Calculated properties

The Ga_Al–B_Al center in wurtzite aluminium nitride (charge +1, spin 1/2, about C1 symmetry, nucleus: Al with 4 N at 1.87 to 1.90 Å, 1.9 Å from the atom with the most spin) was studied in HSE06 (remark: the isotropic part lacks core polarization), where its smallest-magnitude principal component of A(²⁷Al) equals -21.7 MHz, its intermediate-magnitude principal value of the ²⁷Al hyperfine tensor equals -25.5 MHz and its aluminum-27 A-tensor principal value with the largest magnitude equals -26.2 MHz.